1. Mo2Ru6B in Fm-3m, cubic: r²SCAN mean Bader basin volume (Mo) 13.4 Å³, mean Bader basin volume (Ru) 14.5 Å³, mean Bader basin volume (B) 5.7 Å³
2. Ca2W3O8 in Cm, monoclinic: r2SCAN+U mean Bader basin volume (Ca) 12.3 Å³, mean Bader basin volume (W) 10.4 Å³, mean Bader basin volume (O) 13.5 Å³
3. Rb2PdI2Br4 in I4/mmm: r2SCAN+rVV10 mean Bader basin volume (Rb) 30.0 Å³, mean Bader basin volume (Pd) 16.2 Å³, mean Bader basin volume (I) 40.5 Å³, mean Bader basin volume (Br) 35.8 Å³
4. In3Bi in P4/mmm: r2SCAN+rVV10 mean Bader basin volume (In) 26.2 Å³, mean Bader basin volume (Bi) 32.2 Å³
5. SrCu2F11 in I4/mcm: r²SCAN mean Bader basin volume (Sr) 16.3 Å³, mean Bader basin volume (Cu) 7.2 Å³, mean Bader basin volume (F) 14.5 Å³
6. Sc4Rh2In5 in P2/m, monoclinic: r²SCAN mean Bader basin volume (Sc) 11.9 Å³, mean Bader basin volume (Rh) 23.3 Å³, mean Bader basin volume (In) 27.6 Å³
7. CeZr2MoO8 in Cmmm, orthorhombic: r2SCAN+U mean Bader basin volume (Ce) 15.6 Å³, mean Bader basin volume (Zr) 10.3 Å³, mean Bader basin volume (Mo) 10.6 Å³, mean Bader basin volume (O) 14.0 Å³
8. BFO in R3m, rhombohedral: r2SCAN+U mean Bader basin volume (Bi) 19.2 Å³, mean Bader basin volume (Fe) 7.6 Å³, mean Bader basin volume (O) 12.7 Å³
9. ZnV3O7 in Pnma, orthorhombic: r2SCAN+U mean Bader basin volume (Zn) 9.6 Å³, mean Bader basin volume (V) 8.0 Å³, mean Bader basin volume (O) 14.4 Å³
10. Bi5Al2O12 in C2/m, monoclinic: r²SCAN mean Bader basin volume (Bi) 16.2 Å³, mean Bader basin volume (Al) 3.3 Å³, mean Bader basin volume (O) 13.6 Å³
11. Ti5NbGa3 in P63/mcm: r²SCAN mean Bader basin volume (Ti) 12.5 Å³, mean Bader basin volume (Nb) 17.9 Å³, mean Bader basin volume (Ga) 21.6 Å³
12. BaCu2Sn2 in P4/nmm, tetragonal: r²SCAN mean Bader basin volume (Ba) 26.2 Å³, mean Bader basin volume (Cu) 18.4 Å³, mean Bader basin volume (Sn) 27.2 Å³
13. La2Au5Zn3 in Ibam: r²SCAN mean Bader basin volume (La) 22.1 Å³, mean Bader basin volume (Au) 24.5 Å³, mean Bader basin volume (Zn) 14.0 Å³
14. α-molybdenum(III) chloride: r2SCAN+U+rVV10 mean Bader basin volume (Mo) 13.9 Å³, mean Bader basin volume (Cl) 27.8 Å³
15. LaScO3 in R-3c: r²SCAN mean Bader basin volume (La) 18.5 Å³, mean Bader basin volume (Sc) 8.0 Å³, mean Bader basin volume (O) 13.3 Å³
16. C30H28N6NiO4S2 in P-1, triclinic: r2SCAN+rVV10 mean Bader basin volume (N) 12.4 Å³, mean Bader basin volume (H) 5.9 Å³, mean Bader basin volume (Ni) 13.5 Å³, mean Bader basin volume (C) 10.2 Å³, mean Bader basin volume (O) 14.4 Å³, mean Bader basin volume (S) 25.3 Å³
17. Mg14MnAl in Amm2, orthorhombic: r²SCAN mean Bader basin volume (Mg) 13.3 Å³, mean Bader basin volume (Mn) 50.6 Å³, mean Bader basin volume (Al) 50.9 Å³
18. Hf3GeC2 in P63/mmc: r²SCAN mean Bader basin volume (Hf) 12.4 Å³, mean Bader basin volume (Ge) 23.4 Å³, mean Bader basin volume (C) 14.0 Å³
19. MgMn2AlGe2 in P4mm: r²SCAN mean Bader basin volume (Mg) 6.2 Å³, mean Bader basin volume (Mn) 13.7 Å³, mean Bader basin volume (Al) 11.9 Å³, mean Bader basin volume (Ge) 27.2 Å³
20. Ca2Ru2Ge2C in C2/m, monoclinic: r²SCAN mean Bader basin volume (Ca) 13.5 Å³, mean Bader basin volume (Ru) 20.4 Å³, mean Bader basin volume (Ge) 22.6 Å³, mean Bader basin volume (C) 13.9 Å³
21. TbCuIn in P-62m, hexagonal: r²SCAN mean Bader basin volume (Tb) 18.2 Å³, mean Bader basin volume (Cu) 20.0 Å³, mean Bader basin volume (In) 24.6 Å³
22. Li2Zn(CO3)2 in R-3: r²SCAN mean Bader basin volume (Li) 3.2 Å³, mean Bader basin volume (Zn) 8.6 Å³, mean Bader basin volume (C) 2.8 Å³, mean Bader basin volume (O) 13.2 Å³
23. Ba5Sr2Au in Cmc21, orthorhombic: r²SCAN mean Bader basin volume (Ba) 57.0 Å³, mean Bader basin volume (Sr) 47.7 Å³, mean Bader basin volume (Au) 52.9 Å³
24. α-MgH2 in P42/mnm: r²SCAN mean Bader basin volume (Mg) 5.8 Å³, mean Bader basin volume (H) 12.2 Å³